{"compound": "D023 Al3Hf", "space_group": "I4/mmm", "method": "PET-MAD-S 1.6 (machine-learned potential)", "volume [Å³ per atom]": 16.8}